DFT results

compound & symmetry & case & method & remark & length of the defect's O-Ge bond [Å] \\
\hline
hexagonal La2O3 & P-3m1 & Ge(La)–O(i) center, charge -1, C1 but nearly Cs symmetry & PBEsol at r2SCAN's lattice & the structure may be metastable in r2SCAN; the structure changed as it relaxed & 1.751 \\